DFT results

an As vacancy near the interface of Al2O3 on cation-terminated In0.5Ga0.5As(001), 7.9 Å into the In0.5Ga0.5As from interface 1, the upper cation-terminated (001) face of In0.5Ga0.5As against Al2O3 by hybrid DFT (HSE06) (remark: one site in one model; one charge is only metastable; the defect moves or rebonds away from this site; this method missed its lab check) => -1/-3 trap level above the In$_{0.5}$Ga$_{0.5}$As valence band edge 1.07 eV, -2/-3 trap level above the In$_{0.5}$Ga$_{0.5}$As valence band edge 0.98 eV